Simulation summary

crystal & functional & remark & shortest distance to an Cu atom at the most stable adsorption site [Å] & height above the topmost atom of the clean surface at the most stable adsorption site [Å] & Bader charge in the most favourable adsorption site [e] & unsigned Hirshfeld spin moment of the adatom in its ground-state adsorption site [μB] \\
\hline
single Cu adatom on Cu(100) with 25% of the surface-layer atoms replaced by Pb & r2SCAN+rVV10 & the adatom is metastable, as it's lower once it enters or rearranges the surface; the added element's arrangement is assumed & 2.33 & 0.82 & -0.03 & 0.00 \\